HSE06+rVV10 on r2SCAN+rVV10 geometries gives lone iron atom on a free-standing one-layer 1T-PtS2 membrane with two S vacancies, one in each face and as near each other as possible (remark: the same calculation in r2SCAN+rVV10 missed its lab check; the empty opening is metastable) a transition-state energy for penetration relative to the free atom of -3.02 eV and a transition-state energy of through-layer migration, adatom on the pristine layer as reference of -1.43 eV.

r2SCAN+rVV10 gives w-AlN:Ga with Ga at 8.33% of cation sites (zero stress, one Al44Ga4N48 special quasirandom structure (SQS), single-domain) (remark: this method missed its lab check) a piezoelectric charge constant d33 of 4.7 pm/V, a piezoelectric charge constant d31 of -2.0 pm/V, a piezoelectric charge constant d15 of -2.7 pm/V and a d33,f with in-plane substrate clamping, along c of 3.64 pm/V.

PBE0-D3(BJ)//ωB97X-D3(BJ) gives the gas-phase ion-pair formation e⁻ + Sn(O)H → SnO⁺ + H⁻ + e⁻ (remark: not checked against measurements) a thermochemical threshold at 0 K of 9.72 eV.

r²SCAN gives an In atom (with a share of the trapped electrons; neighbours O at 2.05, 2.20 and 2.29 Å; H at 1.79 Å; nearest metal In at 2.85 Å; 1.79 Å from the defect) at an O vacancy holding one H (charge -1; as H on metal; the missing O was bonded to 3 In; nearest metals In at 1.9 Å, In at 1.9 Å, In at 2.0 Å, Zn at 2.9 Å and Ga at 3.5 Å) in amorphous InGaZnO4 (cooled at 3 K/ps) (remark: such values missed their lab check, which had only other elements; a learned potential made the glass; metals trap two of the electrons, and in HSE06 such forms are almost never as stable as charge +1; includes a lasting rearrangement of the glass) a ¹¹⁵In NQCC (C_Q) of 208 MHz and an asymmetry ηQ of the quadrupole coupling tensor of 0.71.